Simulation summary

When ordered Si0.5Sn0.5 in P-6m2, #187 is calculated with DFT (PBE) (remark: doubtful: the gap is so narrow that the bands may be crossed or inverted), the theoretical Eg^dir is 0.144 eV.
When NaZnCO3F in P-6m2 (at 2 GPa) is calculated with HSE06@PBE, the theoretical Eg^dir is 4.034 eV.
We ran DFT (PBE) on ordered Sn0.5Ge0.5O2 in I-4m2, #119 and found that its theoretical Eg^dir is 1.617 eV.
When lonsdaleite (carbon) in P6_3/mmc, #194 (-4.5% biaxial strain parallel to (10-10), zero out-of-plane strain) is calculated with rSCAN, the theoretical Eg^dir is 4.252 eV. When unstrained C (diamond, Fd-3m) is measured, the smallest direct gap is 7.2 eV (298 K).